transition-state theory on r2SCAN+rVV10 run on amorphous GeO2, one N2 molecule, at one cell's bottleneck, in a ring of 7 Ge and 7 O atoms, centred 2.38 Å from the nearest atom of the undisturbed glass, closest contact N to O 2.70 Å (remark: not checked against measurements; a learned potential made the glass; uncertain by an order of magnitude or more; a real film may be far more permeable) finished: log10 of the permeability in mol/(m s Pa) (that cell's, dilute gas, 25 °C) = -22.9, log10 of the permeability in mol/(m s Pa) (that cell's, dilute gas, 200 °C) = -19.9, log10 of the permeability in mol/(m s Pa) (that cell's, dilute gas, 400 °C) = -18.3
HSE06 on r2SCAN+rVV10 geometries run on SnSSe (S-Sn-Se from the bottom) on SnS₂ bilayer in AbC BcA stacking, anion positions in capital letters, lowest plane first, strained to remove the lattice mismatch (remark: not checked against measurements) finished: theoretical band gap = 1.50 eV
rev-vdW-DF2 run on SiH3SiHSiH3 adsorbed on Si-terminated IrSi(011) (axes b < a < c) precovered with 5.1 F per nm², 1.57 nm² cell (remark: this method missed its lab check on clean surfaces; a bond is so stretched that an adsorbate may be little more than its pieces; an adsorbed state may be short-lived) finished: formation energy (against SiH4(g) and H2(g)) = -2.10 eV
r²SCAN run on VN (P6̄m2, no. 187), Gaᵢ diffusion (remark: not checked against measurements) finished: migration barrier (in all three dimensions) = 1.82 eV, solution energy at the highest saddle (against bulk Ga) = 12.57 eV
RPBE//r2SCAN+rVV10 run on fluorinated monoclinic ZrO2(-111), with 18.0 F per nm², reaction Zr(OiPr)4* → Zr vacancy + Zr(OiPr)4(g) at a top Zr atom (originally bonded to 6 F; already out on the surface, 6.4 Å from its lattice site), in a rebuilt form of the surface, 1.33 nm² cell (remark: not checked against measurements; includes a rearrangement of the surface; the surface has many rebuilt forms, and lower ones may exist; the surface is metastable, as it has a lower form) finished: desorption energy of the etch product = -0.24 eV
HSE06-D3//r2SCAN+rVV10 run on SiH3(NiPr2) adsorbed on bare In0.5Ga0.5As(110), coverage 0.69 per nm², intact (remark: the same calculation in r2SCAN+rVV10 missed its lab check; the alloy is an ordered stand-in) finished: adsorption energy (negative if bound) = -1.00 eV
DD-r2SCAN run on HfSiO4 (I41/amd), Co on Hf's site, net spin 4 μB at charge -1 and 3 μB at charge -2 (remark: such values missed their lab check) finished: relaxation energy (charge -1, from the geometry of charge -2) = 1.05 eV, Huang Rhys factor (charge -1, from the geometry of charge -2) = 23, effective phonon energy (charge -1, along the -1/-2 configuration coordinate) = 38 meV, relaxation energy (charge -2, from the geometry of charge -1) = 1.07 eV, Huang Rhys factor (charge -2, from the geometry of charge -1) = 26, effective phonon energy (charge -2, along the -1/-2 configuration coordinate) = 33 meV
DD-PBE0 run on O-vacancy defect in an a-In-Zn-O film composition of In:Zn = 1:2 (atomic), electron chemical potential at the CBM, 26 sampled sites that can bind excess electrons (remark: a learned potential made the glass; not checked against measurements) finished: share of sites whose stable charge is +2 = 42 %
RPBE on r2SCAN geometries run on OsAl (Pm3̄m, no. 221), Cd diffusion by exchange with a vacancy, at an Al lattice site with a paired Al vacancy, rich limits bounded by the pure elements or by spontaneously forming vacancies, no competing compounds included (remark: the same calculation in r2SCAN missed its lab check; an upper bound; diffusion in real samples may be far faster) finished: activation energy of diffusion with equilibrium vacancies (Os-rich) = 5.06 eV, activation energy of diffusion with equilibrium vacancies (Al-rich) = 5.79 eV
HISS run on interstitial H near the interface of Al2O3 on cation-terminated In0.5Ga0.5As(001), 0.1 Å into the amorphous Al2O3 from interface 1, the upper cation-terminated (001) face of In0.5Ga0.5As against Al2O3, bonded to 1 O at charge +1, bonded to 1 O at charge -1, Fermi level at the VBM of In0.5Ga0.5As, against H2 molecules (remark: one site in one model; not checked against measurements) finished: formation energy (charge +1) = -0.86 eV
HSE run on m-HfO₂, defect pair of a S dopant on an O site and a Ba dopant on a Hf site (S_O–Ba_Hf), charge -1, spin 1/2, on the O site with 3 Hf at a mean 2.08 Å, about C1 symmetry, nucleus: O with 4 Hf at 2.14 to 2.29 Å, 2.89 Å from the atom with the most spin (remark: this charge is never the stable one) finished: isotropic ¹⁷O hyperfine coupling a = -5.90 MHz, axial ¹⁷O hyperfine coupling b (A∥ = a + 2b) = -2.03 MHz, quadrupole coupling eQVzz/h of ¹⁷O = -1.11 MHz, field-gradient asymmetry η = 0.39, net spin on the atom (in its Voronoi cell) = 0.012 electrons, net s spin on the atom (in its PAW sphere) = 0.001 electrons
ωB97M-V//ωB97X-D3(BJ) run on gas-phase TiHCl₃ + AlH₃ ligand-exchange product complex before dissociation into TiH₂Cl₂ and AlH₂Cl, 2S+1 = 1 (remark: not checked against measurements) finished: enthalpy at 298 K relative to the separated reactants = -111.8 kJ/mol
ωB97M-V/SMD//B3LYP-D4 run on NH₃-assisted hydrolysis of the Si–Si bond in the silicon cluster model SiH(OH)₂-SiH₃ in aqueous solution, with 3 extra explicit water molecules and 1 M etchant, via an associative route (remark: this method missed its lab check) finished: electronic energy of the third intermediate relative to the separated reactants (with the bond broken and a new group on the center) = -52.6 kJ/mol, electronic energy of the fourth transition state relative to the separated reactants (H transfer) = -39.4 kJ/mol, electronic energy of the product complex relative to the separated reactants = -152.8 kJ/mol
binary-encounter-Bethe (BEB) theory on G0W0 levels//ωB97X-D3(BJ) run on gaseous AuMe2, name: dimethylgold (remark: not checked against measurements) finished: total electron-impact ionization cross section at 10 eV = 0.194 Å², total electron-impact ionization cross section at 12 eV = 0.869 Å², total electron-impact ionization cross section at 15 eV = 2.52 Å², total electron-impact ionization cross section at 20 eV = 5.72 Å², total electron-impact ionization cross section at 30 eV = 9.93 Å², total electron-impact ionization cross section at 50 eV = 13.2 Å²
HISS run on H_i near the a-SiO₂/1L-MoS₂ interface, 0.4 Å into the monolayer MoS2 from interface 1, bonded to 1 O at charge +1, bonded to 1 H at charge -1, Fermi level at the VBM of monolayer MoS2, against H2 molecules (remark: one site in one model; not checked against measurements) finished: formation energy (charge 0) = 1.51 eV
r2SCAN+rVV10 run on β-ZrF4(-111), reaction Zr(NMe2)3* + F* + Ga(NMe2)3(g) → Zr(NMe2)4* + GaF(NMe2)2(g) at a top Zr atom (originally bonded to 6 F), 1.80 nm² cell (remark: not checked against measurements; a state may be metastable) finished: reaction energy of the ligand's uptake = 0.65 eV